Simulation summary

CuPt-ordered Ga0.5Al0.5As by DFT-PBE => calculated energy band gap 0.28 eV
CoGe2 [#64], -1% axial strain in the [010] direction by DFT-PBEsol => longest Co–neighbour distance in the first coordination sphere 2.520 Å, strain averaged over the two transverse directions 0.282 %